* monoclinic Zr<sub>2</sub>Se<sub>3</sub> (131) [C2/m]: DFT-r2SCAN work function 3.88 eV
* Zr3C2Bi2 [R-3m]: DFT-r2SCAN density 8.34 g/cm³, energy above competing phases -32 meV/atom, cohesive energy 6.04 eV/atom, states at Fermi level 0.22 per eV per atom
* monoclinic Cs<sub>2</sub>RbBi<sub>2</sub>Ta<sub>3</sub>O<sub>12</sub> [P2<sub>1</sub>/m]: r²SCAN+rVV10 shear modulus 20 GPa, Young's modulus 51 GPa
* tetragonal MnCo<sub>8</sub> (110) [I4/mmm]: DFT-r2SCAN surface energy 2.33 J/m²
* Hf3CdB4Bi [P3m1]: DFT-r2SCAN volume 14.7 Å³ per atom
* Al2SbAs [P-4m2]: HSE06 with spin-orbit coupling excess of the least direct gap over the band gap by HSE06 with spin-orbit coupling 0.00 eV, narrowing of HSE06's band gap by spin-orbit coupling 0.20 eV
* La3Bi5O8I8 [Cmm2], Pb on Bi's site: the study of a defect (r²SCAN+rVV10, against HSE06's band edges, with one trapped carrier's self-interaction removed) defect's formation energy in mid-gap, under the growth that favours it 0.37 eV
* monoclinic MgMn<sub>5</sub>O<sub>6</sub> [P2<sub>1</sub>]: r²SCANh largest atomic moment 3.99 μB, magnetisation 0.00 T, lead of parallel spins over the best other order -158 meV per magnetic atom
* NiAs-type PtBi (11-20): r²SCAN+rVV10 surface energy 0.92 J/m²
* orthorhombic Sc<sub>3</sub>ZrGaSi<sub>2</sub>Te [Cmcm]: r²SCAN+rVV10 volume 20.1 Å³ per atom
* hexagonal CuNi<sub>2</sub>SnTe<sub>2</sub> [P6<sub>3</sub>/mmc]: DFT-r2SCAN net moment 0.00 μB per atom
* cubic Gd<sub>2</sub>Ge<sub>2</sub>O<sub>7</sub>: DFT-HSE06 computed band gap 4.75 eV
* triclinic Na<sub>4</sub>Ag<sub>4</sub>GaAl<sub>7</sub>O<sub>16</sub> [P1], beryllium dopant on an aluminum site: the study of a defect (r²SCAN, against HSE06's band edges, with one trapped carrier's self-interaction removed) dopant's formation energy in mid-gap 1.48 eV
* tetragonal Sc<sub>2</sub>ZrRu<sub>2</sub>Zn<sub>2</sub> [I4/mmm]: DFT-PBEsol density 7.34 g/cm³, energy above competing phases 53 meV/atom, states at Fermi level 0.45 per eV per atom
* Sc3Hf3Hg2PbB8N [P31m]: DFT-r2SCAN net moment 0.00 μB per atom
* trigonal Mg<sub>2</sub>Zr (0001) [P-3m1]: DFT-r2SCAN work function 4.02 eV